tetragonal AgCuAl$_2$S$_4$ in I$\bar{4}$2m by r²SCAN+rVV10 => enthalpy of formation -0.90 eV per atom
γ-Nb4N3 in I4/mmm by phonons alone in r²SCAN, at 300 K => electronic mean free path ℓ at T = 300 K from r²SCAN, with any spin–orbit coupling correction included 3.4 nm, ρ$_{ph}$(300 K) from r2SCAN with any SOC correction 35.86 μΩ-cm